crystal	symmetry	system	functional	density of states within about 0.4 eV of the Fermi energy [states/eV per atom]	DOS spin polarization near E_F [%]	net spin magnetization integrated over the cell [Bohr magnetons]	largest on-site spin moment [Bohr magnetons]
Co₂PtNi₂Al₃	Cmmm	neutral Co on the Al site (Co_Al) (8-fold site), 32-atom cell	r2SCAN meta-GGA	0.613	-36.94	14.06	2.040